First-principles data

At the optB88-vdW//r²SCAN+rVV10 level, the reaction RuO4 → RuO3* + O* (with further changes of bonds, opening one of the surface's Si-N bonds) on a-Si$_3$N$_4$ with 4.3 F/nm² and 4.3 NH/nm² (1.16 nm² supercell) (remark: r2SCAN+rVV10 missed its lab check on barriers; a higher saddle may lie on the way; an unconfirmed saddle; its edge-sharing tetrahedra may be unusually reactive; one patch of a glass that a learned potential made; the slab has a lower form) shows an E$_a$ from the adsorbed state of 0.99 eV and a transition-state energy relative to the separated reactants of 0.37 eV.
According to hybrid DFT (HSE06), wurtzite AlN in which Ca replaces 6.25% of the cations and 2.08% of the N sites are left vacant for charge compensation (cell and ions relaxed to zero stress, one Al$_{45}$Ca$_3$N$_{47}$ SQS cell, single ferroelectric domain) (remark: not checked against measurements) has an elastic constant C$_{11}$ of 338 GPa, an elastic constant C$_{12}$ of 120 GPa, an elastic constant C$_{13}$ of 87 GPa, an elastic constant C$_{33}$ of 282 GPa and an elastic constant C$_{44}$ of 104 GPa.
At the DFT (PBEsol) level, vacancy-mediated arsenic diffusion on the silicon sublattice in Si (path: the lowest for long-range travel, charge -1) (remark: a change of spin could lower the barrier; the same calculation in r2SCAN missed its lab check) shows a volume of migration, defined as +∂E$_m$/∂p of -7.9 Å^3, a minimum ∂E$_m$/∂ε$_{biax}$ over orientations, (001) plane, tensile strain positive of 27 meV/%, a rate of change of the diffusion barrier with equibiaxial tensile strain in the (001) plane, highest value over orientations of 96 meV/%, a lower limit over orientations of the slope of hopping barrier versus tensile strain, uniaxial loading along [110] of -42 meV/% and a max. dE_m/dε over orientations (uniaxial stress ∥ [110], tensile ε > 0) of 67 meV/%.
At the r²SCAN+rVV10 level, single Cs atom on freestanding pristine monolayer HfS$_2$ in the 1T phase (remark: this method missed its lab check; may not be converged) shows an E$_{TS}$ (through-sheet penetration, free atom = 0) of 5.71 eV and an energy relative to bulk Cs at the transition state for passing through of 6.49 eV.
At the r²SCAN+rVV10 level, one He atom in a-Si$_2$N$_2$O (transition state, bottleneck of one cell, ring atoms: 7 Si, 6 N and 1 O, center to nearest atom of unperturbed glass: 1.91 Å, shortest contact: 2.04 Å for He–O) (remark: a learned potential made the glass) shows a q$_{Bader}$(He) of -0.04 e, a largest atomic displacement u$_{max}$ (glass atoms only) of 0.15 Å and a glass strain energy of 0.11 eV.
According to r²SCAN + T-matrix and Boltzmann transport, B on Ga's site in β-Ga2O3 [C2/m] (tetrahedral Ga site, neutral, B relaxed off the site, 1e20 defects/cm³) (remark: this method missed its lab check; the longest shear waves are probably too slow) has an average inverse relaxation time for phonon-defect scattering at 1 THz (mass term only) of 0.054 ns⁻¹.
At the HSE06-D3(BJ)//r²SCAN+rVV10 level, the reaction [C4H10O3P]* + Mo(cht)(CO)3 → [C4H10O3P]Mo(cht)(CO)2* + CO (Mo(cht)(CO)3 = tricarbonyl(cycloheptatriene)molybdenum) at a full inhibitor layer of butylphosphonic acid (bound by BuPO3H2 + OH* → PC4H10O3* + H2O; 5.4 per nm²) on amorphous Al2O3 with 7.2 OH per nm² (1.11 nm² cell) (remark: not checked against measurements; one patch of a glass that a learned potential made; the reference layer relaxed to a lower form; the slab has a lower form) shows an energy of the adsorbed products relative to the separated reactants of 1.98 eV and a reaction energy from the separated reactants to the separated products of 2.01 eV.
At the HSE06 ΔSCF on r²SCAN+rVV10 geometries level, an Al atom (in C4H10AlO; bonded to O and C, and to 2 O of the surface) of the adsorbed product of the step O-H* + AlMe2(OiPr) → O-AlMe(OiPr)* + CH4 on silanol-terminated SiO$_2$ (α-cristobalite, (101) face) with 4.9 single ≡Si–OH sites per nm² (surface concentration Γ = 0.61 nm⁻²) (remark: not checked against measurements; the product may have lower forms) shows an Al 2p3/2 BE shift from Al coordinated to O and 2 C in dimethylaluminum isopropoxide (DMAI) vapor of -0.01 eV.
At the binary-encounter-Bethe (BEB) theory on Hartree-Fock orbitals with an ωB97M-V threshold level, gaseous NbF4 (name: niobium tetrafluoride) (remark: not checked against measurements; Hartree-Fock's electronic state may differ from DFT's) shows a total electron ionization (EI) cross-section maximum of 7.20 Å² and an E(σ$_{max}$) for electron-impact ionization of 120 eV.
According to scalar-relativistic ωB97M-V, a pair of neutral Na and W atoms in vacuum (lowest state found, E(AB) − E(A) − E(B)) (remark: not checked against measurements; lacks spin-orbit coupling, which matters here) has an energy relative to the separated atoms at R = 1.5 Å of 12.81 eV, an energy relative to the separated atoms at R = 1.6 Å of 8.847 eV, an energy relative to the separated atoms at R = 1.8 Å of 3.951 eV, an energy relative to the separated atoms at R = 2 Å of 1.419 eV, an energy relative to the separated atoms at R = 2.2 Å of 0.032 eV and an energy relative to the separated atoms at R = 2.4 Å of -0.715 eV.
At the ωB97M-V//ωB97X-D3(BJ) level, the gas-phase dissociation SnH2(NCMe)⁺ → SnH2⁺ (as loosely held pieces) + MeCN (NCMe: acetonitrile) (remark: not checked against measurements) shows a ΔE$_{diss}$(0 K) of 1.28 eV.
According to RPBE ΔSCF on r²SCAN+rVV10 geometries, a Cl atom (in Cl2Ge; bonded to Ge) of reacted GeCl4 (split into Cl3Ge (on Ni and Si) and Cl (on Si)) on clean NiSi(010) slab (Miller indices referred to the Pnma cell with b shortest) (surface concentration Γ = 0.89 nm⁻²) (remark: not checked against measurements; the thin slab distorts; the surface is metastable, as it has a lower form; other products may be lower; a charge-transfer final state, so the main line may lie higher) has a ΔBE(Cl 2p3/2) vs. Cl bonded to Ge in GeCl$_4$(g) (adsorbate-free surface work function Φ added) of -3.11 eV.
At the hybrid DFT (HSE06) level, polar orthorhombic (Pca21) ZrO$_2$ with Be on 3.12% of the cation sites and compensating vacancies on 1.56% of the O sites (zero stress, one Zr$_{31}$BeO$_{63}$ special quasirandom structure (SQS)) (remark: not checked against measurements) shows a calculated electronic band gap (counting any defect levels) of 5.28 eV.
According to ωB97M-V/C-PCM//B3LYP-D4, the reaction Ge(SiH$_3$)$_3$-H + F⁻ (Ge-H cleavage, aqueous, SiGe cluster model) (reactants plus 3 explicit H2O, etchant conc. 1 M, direct non-adduct route) (remark: this method missed its lab check; the change with temperature is unreliable; a lower path may exist; ωB97M-V's barriers for Ge and SiGe are far above those from measured etch rates) has a log10 of the pseudo-first-order Eyring rate constant per bond in s⁻¹ at 80 °C and 1 mol/L etchant of -15.6.
At the DFT (r2SCAN) level, AlN with 8.33% cation-site B doping in the layered-hexagonal (h-BN-type) phase, layers held planar (on a wurtzite-phase (0001) template at +1% epitaxial strain, single quasirandom Al$_{44}$B$_4$N$_{48}$ supercell) (remark: not checked against measurements) shows an a lattice parameter of 3.095 Å and a lattice parameter c of 4.517 Å.
According to r²SCAN+rVV10, Rh2 cluster adsorbed on clean GaAs(110) (lowest-energy structure found, surface reactions included) (remark: an atom lies within the surface; it reacts with the surface, and a lower structure may well be missing) has a d$_{min}$(Rh-Rh) in the cluster of 2.75 Å, a minimum distance to surface As atoms of 2.36 Å, a net Bader charge of the cluster of -0.71 e, a Hirshfeld-partitioned net spin moment on the supported cluster of 0.0 μ_B and a cluster/support interaction energy with the isolated cluster kept at its adsorbed geometry (positive for attraction) of 7.59 eV.